[r2SCAN+SOC] Ca2Pt3AlGe4 (P-4m2), neutral Ca vacancy, 30-atom cell, from the pure elements (remark: doubtful: it includes the strain energy of another functional's geometry): formation energy = 3.72 eV
[SOGGA] paramontroseite vanadium dioxide, substitutional lanthanum impurity at the vanadium site (La_V), on 1 of 8 sublattice sites: density of states within about 0.4 eV of the Fermi level = 0.325 states/eV per atom, spin polarisation near the Fermi level = 75.29 %, net spin moment of the cell = 5.999 μB, largest spin moment on one atom = 1.598 μB